Simulation summary

Calculations on MoP2 in C2/m (-2% uniaxial strain along [010]) with DFT (PBEsol) yield a density of states within about 0.2 eV of the Fermi level of 0.208 states/eV per atom, an energy relative to the unstrained cell of 5.655 meV/atom and a uniaxial stress, positive in tension of -6.339 GPa.
With DFT (PBEsol), we obtain for ordered Ta0.5Nb0.5N in Imm2 (remark: doubtful) a density of states within about 0.2 eV of the Fermi level of 0.067 states/eV per atom.